{"compound": "wurtzite Al0.67Sc0.33N(0001) thin-film capacitor with its top and bottom Pt(111) electrodes shorted together", "system": "8 cation planes thick, ordered alloy with zigzag chains of the rarer cation, fcc Pt strained to fit the film, abrupt single-domain model, with Ru in place of the metal of the electrode's first plane at its top interface, polarized toward the top interface, at the interface that the polarization points toward", "method": "r2SCAN+rVV10", "remark": "not checked against measurements", "areal density of contacts from the film's N to the electrode's Ru [per nm²]": 3.6, "shortest length of contacts from the film's N to the electrode's Ru [Å]": 2.31, "mean length of contacts from the film's N to the electrode's Ru [Å]": 2.31, "areal density of contacts from the film's Al to the electrode's Ru [per nm²]": 14.5, "shortest length of contacts from the film's Al to the electrode's Ru [Å]": 2.56, "mean length of contacts from the film's Al to the electrode's Ru [Å]": 2.67}
{"compound": "a shorted capacitor of wurtzite AlN (0001) between Ru(0001) electrodes", "system": "8 cation planes thick, hcp Ru strained to fit the film, abrupt single-domain model, with 1/3 H added for each outermost cation at its top interface, polarized toward the top interface, at the interface that the polarization points away from", "method": "r2SCAN+rVV10", "remark": "not checked against measurements", "areal density of contacts from the film's N to the electrode's Ru [per nm²]": 16.0, "shortest length of contacts from the film's N to the electrode's Ru [Å]": 2.16, "mean length of contacts from the film's N to the electrode's Ru [Å]": 2.28, "areal density of contacts from the film's Al to the electrode's Ru [per nm²]": 20.0, "shortest length of contacts from the film's Al to the electrode's Ru [Å]": 2.74, "mean length of contacts from the film's Al to the electrode's Ru [Å]": 2.95}